With PBEsol, we obtain for Ca₂CN₂O (R-3m, No. 166) a static permittivity of 11.2.
Calculations on ordered Sn₀.₅Ge₀.₂₅Si₀.₂₅ (C2, No. 5) (-1.2% uniaxial strain along [100]) with PBEsol yield a lowest optical phonon at the zone centre (negative if imaginary) of 49.86 cm⁻¹.
With PBEsol, we obtain for Cd2Zn2S3Se (Pm) (remark: doubtful) a static permittivity of 9.7.
Calculations on Ba₃Cu₂AgO₆ (C2/m, No. 12) with HSE06 yield a volume of 15.7 Å³/atom.
Calculations on Ba₆Sr₂MgCa₃ (Imm2, No. 44) with PBEsol yield a volume of 48.3 Å³/atom.
With HSE06+D3, we obtain for ZrAs2O6F2 (P-3m1) (remark: without LO-TO splitting) a top optical phonon of 1047 cm-1.
Calculations on Lu₂In₂S (R-3m, No. 166) with SevenNet-l3i5 (machine-learned potential) (remark: without LO-TO splitting) yield a top optical phonon of 251 cm-1.
With PBEsol, we obtain for ordered Ta₀.₅Nb₁.₅Sn (Amm2, No. 38) an energy of formation of -0.17 eV/atom.